- Pt2Si (diplatinum silicide) in I4/mmm, silicon vacancy defect: RPBE (remark: the same calculation in r2SCAN missed its lab check on diffusion in compounds) effective defect formation energy in the stoichiometric compound at 300 °C 1.05 eV
- gas-phase negative ion formation via e⁻ + AsHCl2 → AsCl2⁻ + H: r2SCAN-D4//ωB97X-D3(BJ) (remark: not checked against measurements; a ground state's spin is unsure) thermodynamic threshold energy at 0 K 1.05 eV
- bare, unpassivated (001) surface of the C54 polymorph of TiSi2, intact adsorbed InMe3, coverage 0.64 per nm²: r2SCAN on r2SCAN+rVV10 geometries (remark: the thin slab distorts; the surface is metastable, as it has a lower form; at best metastable, as a reacted form is lower) work function with the adsorbate present 3.90 eV
- Ge-alloyed polar Pca2₁ ZrO2 with Ge on 6.25% of cation sites, (001) film at 0% biaxial strain, one quasi-random Zr30Ge2O64 cell, lowest unconstrained path found for polarization reversal in 32 formula units: r2SCAN+rVV10 VTS per cation 33.91 Å³, theoretical band gap (at the transition state) 4.49 eV